Co substituting for Cu at the (211) twin boundary in θ-CuAl2, solute coverage 1.36 atoms/nm² by DFT (r2SCAN) (remark: may include another fault beside the boundary) → shortest Co-Al distance 2.38 Å, shortest Co-Cu distance 2.45 Å, expansion normal to the boundary, relative to the clean one -0.04 Å